DFT results

Task: estimate the DFT-r2SCAN result for an O atom (of a hydroxyl; neighbours In at 2.09 Å (which has 5 O), In at 2.18 Å (5 O); H at 0.968 Å; 0.97 Å from the defect) at interstitial H (charge +1; as a hydroxyl; nearest metals In at 2.5 Å, In at 2.6 Å, Ga at 2.9 Å, In at 3.2 Å and In at 3.5 Å) in low-density amorphous InGaZnO4 (5.53 g/cm³) (remark: such values missed their lab check; a learned potential made the glass; the sign means little, as η is near 1).
Answer: ¹⁷O C_Q -6.70 MHz and electric-field-gradient (EFG) asymmetry η 0.93

Task: estimate the HSE06 on r2SCAN geometries result for an O atom (bonded to 1 In, 1 Ga and 2 Zn; 2.74 Å from the defect) at an O vacancy (charge +2; the missing O was bonded to 2 In and 1 Zn; nearest metals Zn at 2.4 Å, Zn at 2.6 Å, In at 2.7 Å, In at 3.0 Å and In at 3.1 Å) in a-InGaZnO (In:Ga:Zn = 2:1:3) (remark: such values missed their lab check; a learned potential made the glass).
Answer: ¹⁷O C_Q -1.90 MHz

Task: estimate the LAK on r2SCAN geometries result for an O atom (bonded to 2 In and 1 Ga; 2.18 Å from the defect) at an O vacancy holding one H (charge -1; as H on metal; the missing O was bonded to 1 In and 3 Ga; nearest metals In at 1.5 Å, Ga at 1.7 Å, Ga at 2.1 Å, Ga at 2.7 Å and Ga at 3.0 Å) in amorphous indium gallium oxide with an atomic In:Ga ratio of 1:1 (remark: such values missed their lab check; a learned potential made the glass; metals trap two of the electrons, and in HSE06 such forms are almost never as stable as charge +1; includes a lasting rearrangement of the glass; the sign means little, as η is near 1).
Answer: ¹⁷O C_Q -5.37 MHz

Task: estimate the LAK on r2SCAN geometries result for an O atom (bonded to 4 In; 3.17 Å from the defect) at an O vacancy holding one H (charge +1; as H on metal; the missing O was bonded to 3 In and 1 Zn; nearest metals Zn at 1.8 Å, In at 2.2 Å, In at 2.3 Å, In at 2.8 Å and In at 2.9 Å) in amorphous indium zinc oxide with an atomic In:Zn ratio of 1:1 (remark: such values missed their lab check; a learned potential made the glass).
Answer: ¹⁷O C_Q -3.34 MHz

Q: What does HSE06 on r2SCAN geometries give for an O atom (bonded to 2 In and 1 Zn at 1.84 to 2.06 Å) in amorphous In-Ga-Zn oxide (In:Ga:Zn = 4:1:1) (defect-free, quenched sample 6) (remark: such values missed their lab check; a learned potential made the glass)?
A: The ¹⁷O C_Q is 5.72 MHz.

Q: What does LAK on r2SCAN geometries give for an O atom (bonded to 2 In and 2 Zn; 3.75 Å from the defect) at an O vacancy holding two H (charge 0; as two H on metals; the missing O was bonded to 4 In; nearest metals In at 2.1 Å, In at 2.2 Å, In at 2.5 Å, In at 2.5 Å and Ga at 3.6 Å) in a-InGaZnO (In:Ga:Zn = 3:1:2) (remark: such values missed their lab check; a learned potential made the glass)?
A: The ¹⁷O C_Q is 2.47 MHz.

Q: What does LAK on r2SCAN geometries give for an O atom (bonded to 3 In and 1 Ga; 3.10 Å from the defect) at an O vacancy (charge 0; the missing O was bonded to 2 In and 2 Ga; nearest metals Ga at 1.5 Å, Ga at 1.7 Å, In at 2.5 Å, In at 2.7 Å and In at 3.6 Å) in amorphous indium gallium oxide with an atomic In:Ga ratio of 3:1 (remark: such values missed their lab check; a learned potential made the glass)?
A: The ¹⁷O C_Q is -1.05 MHz.

Q: What does HSE06 on r2SCAN geometries give for an O atom (bonded to 2 In and 1 Ga at 1.89 to 2.10 Å) in a-InGaZnO (In:Ga:Zn = 3:2:1) (no defects, quench #7) (remark: such values missed their lab check; a learned potential made the glass)?
A: The ¹⁷O C_Q is 3.83 MHz.

Q: What does DFT-r2SCAN give for an O atom (bonded to 3 In and 1 Ga; 3.21 Å from the defect) at interstitial H (charge +1; as a hydroxyl; nearest metals In at 2.5 Å, In at 2.6 Å, In at 2.8 Å, Ga at 2.8 Å and In at 3.1 Å) in amorphous indium gallium oxide with an atomic In:Ga ratio of 2:1 (remark: such values missed their lab check; a learned potential made the glass)?
A: The ¹⁷O C_Q is 1.96 MHz and the electric-field-gradient (EFG) asymmetry η is 0.60.

Q: What does DFT-r2SCAN give for an O atom (bonded to 2 Ga and 1 Zn at 1.83 to 1.97 Å) in amorphous gallium zinc oxide with an atomic Ga:Zn ratio of 1:1 (no defects, quench #5) (remark: such values missed their lab check; a learned potential made the glass)?
A: The ¹⁷O C_Q is 5.30 MHz and the electric-field-gradient (EFG) asymmetry η is 0.62.

Task: estimate the HSE06 on r2SCAN geometries result for an O atom (bonded to 3 In and 1 Ga; 2.84 Å from the defect) at an O vacancy (charge +2; the missing O was bonded to 2 In, 1 Ga and 1 Zn; nearest metals In at 2.1 Å, Ga at 2.2 Å, In at 2.3 Å, Zn at 2.6 Å and In at 3.2 Å) in a-InGaZnO (In:Ga:Zn = 2:3:1) (remark: such values missed their lab check; a learned potential made the glass).
Answer: ¹⁷O C_Q 2.73 MHz

Q: What does LAK on r2SCAN geometries give for an O atom (bonded to 4 Zn; 2.73 Å from the defect) at an O vacancy with one H 2.6 Å away (charge -1; as H on metal; the missing O was bonded to 1 Ga and 2 Zn; the metals nearest to the vacant site are Zn at 1.4 Å, Zn at 1.5 Å, Zn at 1.8 Å, Ga at 2.5 Å and Zn at 2.9 Å) in amorphous gallium zinc oxide with an atomic Ga:Zn ratio of 1:5 (remark: such values missed their lab check; a learned potential made the glass; it may ionize in a larger cell; metals trap two of the electrons, and in HSE06 such forms are almost never as stable as charge +1)?
A: The ¹⁷O C_Q is 3.34 MHz.

Task: estimate the LAK on r2SCAN geometries result for an O atom (bonded to 1 In and 2 Ga; 2.68 Å from the defect) at an O vacancy holding one H (charge +1; as H on metal; the missing O was bonded to 1 In and 2 Ga; nearest metals Ga at 1.7 Å, In at 2.0 Å, Ga at 2.6 Å, Ga at 3.3 Å and In at 3.4 Å) in amorphous In-Ga oxide (In:Ga = 1:2) (remark: such values missed their lab check; a learned potential made the glass).
Answer: ¹⁷O C_Q 4.68 MHz

Task: estimate the LAK on r2SCAN geometries result for an O atom (bonded to 4 Zn; 2.62 Å from the defect) at an O vacancy (charge +2; the missing O was bonded to 1 Ga and 3 Zn; nearest metals Ga at 2.1 Å, Zn at 2.3 Å, Zn at 2.4 Å, Zn at 2.5 Å and Zn at 3.2 Å) in amorphous Ga-Zn oxide (Ga:Zn = 1:2) (remark: such values missed their lab check; a learned potential made the glass).
Answer: ¹⁷O C_Q -1.55 MHz

Q: What does DFT-r2SCAN give for an O atom (bonded to 2 Ga and 1 Zn at 1.82 to 2.00 Å) in a-InGaZnO (In:Ga:Zn = 1:4:1) (no defects, quench #5) (remark: such values missed their lab check; a learned potential made the glass)?
A: The ¹⁷O C_Q is 5.83 MHz and the electric-field-gradient (EFG) asymmetry η is 0.52.

Q: What does DFT-r2SCAN give for an O atom (bonded to 4 In; 3.55 Å from the defect) at interstitial H (charge -1; as H on metal; nearest metals In at 1.9 Å, In at 2.0 Å, Zn at 2.9 Å, In at 3.1 Å and In at 3.1 Å) in amorphous indium zinc oxide with an atomic In:Zn ratio of 2:1 (remark: such values missed their lab check; a learned potential made the glass; usually not the lowest form at this charge; the sign means little, as η is near 1)?
A: The ¹⁷O C_Q is 0.63 MHz and the electric-field-gradient (EFG) asymmetry η is 0.95.